Within DFT-PBE, RbHg₂AsSe (I-4m2, no. 119) is found to have a formation enthalpy of -0.34 eV/atom. Within DFT (LDA), 6H-ZnS (P6₃mc, no. 186) (initial space group P63mc, form 1) (remark: doubtful: it includes the strain energy of another functional's geometry) is found to have a formation enthalpy of -0.87 eV/atom. Experiment gives ZnS (β, F-43m) a formation enthalpy of -203 kJ/mol, or -1.05 eV/atom. Within DFT-PBE, TbFeAl₂B₃ (P6₃mc, no. 186) is found to have a formation enthalpy of 0.07 eV/atom. Within DFT (LDA), MgCd2S3 (Pmn21) is found to have a formation enthalpy of -0.99 eV/atom. KLaSi₄ (Pmmm, no. 47) was studied in MACE-MPA-0 (machine-learned potential), where its formation enthalpy equals -0.21 eV/atom. NbMoCN (P3m1, no. 156) was studied in DFT-PBEsol, where its formation enthalpy equals -0.56 eV/atom. PtPdGeSi (P2₁/m, no. 11) was studied in DFT-PBEsol, where its formation enthalpy equals -0.60 eV/atom. Within DFT-r2SCAN, SnSiO4 (P21) (remark: doubtful: it includes the strain energy of another functional's geometry) is found to have a formation enthalpy of -2.22 eV/atom.